Calculated properties

Q: What does r2SCAN give for rhombohedral GaCu$_2$Sr [R$\bar{3}$m]?
A: The ΔE$_f$ is -0.28 eV atom⁻¹.

Q: What does r²SCAN+rVV10 give for SrPd2In [P63/mmc]?
A: The ΔE$_f$ is -0.67 eV atom⁻¹.

Q: What does r²SCAN+rVV10 give for triclinic GaIn$_5$Mg$_4$ [P$\bar{1}$]?
A: The ΔE$_f$ is -0.09 eV atom⁻¹.

Task: estimate the r2SCAN result for tetragonal Zr$_8$Ge$_7$OsO$_{32}$ [I$\bar{4}$].
Answer: ΔE$_f$ -2.70 eV atom⁻¹

Task: estimate the r2SCAN result for trigonal Zr$_2$N [P$\bar{3}$1m].
Answer: ΔE$_f$ -1.32 eV atom⁻¹

Q: What does r2SCAN give for monoclinic RhMg$_2$Ge$_2$ [C2/m]?
A: The ΔE$_f$ is -0.43 eV atom⁻¹.

Task: estimate the r2SCAN result for MgCo4P12O36 [P1].
Answer: ΔE$_f$ -2.15 eV atom⁻¹

Task: estimate the r²SCAN+rVV10 result for monoclinic FeBi$_7$Sb$_{24}$Se$_{48}$ [Cm].
Answer: ΔE$_f$ -0.29 eV atom⁻¹

Task: estimate the r2SCAN result for Ba2GaN [Pnma].
Answer: ΔE$_f$ -0.60 eV atom⁻¹

Q: What does r2SCAN give for orthorhombic Co$_2$CeGeC [Cmcm]?
A: The ΔE$_f$ is -0.37 eV atom⁻¹.

Q: What does r2SCAN give for triclinic Au$_4$Ca$_2$Ba [P$\bar{1}$]?
A: The ΔE$_f$ is -0.78 eV atom⁻¹.

Task: estimate the r2SCAN result for trigonal SnPd$_3$Sc$_2$ [P$\bar{3}$m1].
Answer: ΔE$_f$ -0.89 eV atom⁻¹

Q: What does r2SCAN give for tetragonal Ir$_2$MgO$_6$ [P4$_2$/mnm]?
A: The ΔE$_f$ is -1.35 eV atom⁻¹.

Q: What does r²SCAN+rVV10 give for rhombohedral CdMg$_4$Se$_5$ [R3m]?
A: The ΔE$_f$ is -1.30 eV atom⁻¹.

Task: estimate the r2SCAN result for triclinic In$_8$As$_8$ClF$_{47}$ [P1].
Answer: ΔE$_f$ -2.22 eV atom⁻¹

Task: estimate the r²SCAN+rVV10 result for rhombohedral RhNiBa$_2$ [R3m].
Answer: ΔE$_f$ -0.14 eV atom⁻¹

Q: What does r²SCAN+rVV10 give for orthorhombic OsWSc [Imma]?
A: The ΔE$_f$ is -0.24 eV atom⁻¹.

Task: estimate the r²SCAN+rVV10 result for monoclinic Ti$_3$Se$_4$ [C2/m].
Answer: ΔE$_f$ -1.37 eV atom⁻¹

Q: What does r²SCAN+D4 give for Mo7SiS16 [Cm]?
A: The ΔE$_f$ is -0.82 eV atom⁻¹.

Task: estimate the r²SCAN+rVV10 result for rhombohedral MoY$_6$O$_{12}$ [R$\bar{3}$].
Answer: ΔE$_f$ -3.61 eV atom⁻¹

Task: estimate the r²SCANh result for rhombohedral Sn$_{15}$Mg$_{16}$SiO$_{48}$ [R3].
Answer: ΔE$_f$ -2.34 eV atom⁻¹

Task: estimate the r²SCAN+rVV10 result for K6BeO4 [P63mc].
Answer: ΔE$_f$ -1.52 eV atom⁻¹

Q: What does r2SCAN give for cubic PbCo$_{16}$Ti$_7$Ge$_8$ [Fm$\bar{3}$m]?
A: The ΔE$_f$ is -0.35 eV atom⁻¹.

Task: estimate the r2SCAN result for orthorhombic CuGePS [Pmn2$_1$].
Answer: ΔE$_f$ -0.28 eV atom⁻¹